First-principles data

r2SCAN ΔSCF on r2SCAN+rVV10 geometries run on bare, unpassivated (110) RuAl, surface Ru atom (bonded to 6 Al and 4 Ru, and to C of the adsorbate; 0.1 Å above the adsorbate-free surface's top heavy atom; one of 2 alike) beside reacted Co(CO)3(NO) (split into C2CoNO3 (on Al and Ru) and CO (on Ru)), adsorbed at an areal density of 1.00/nm² (remark: its lab check passed, but had no case like this; other products may be lower) finished: Ru 3d5/2 chemical shift referenced to the substrate's own Ru 3d5/2 line = 0.39 eV, initial-state contribution to the Ru 3d5/2 core-level shift relative to the substrate peak = 0.38 eV, core-hole screening contribution to the Ru 3d5/2 BE shift relative to the substrate signal = 0.01 eV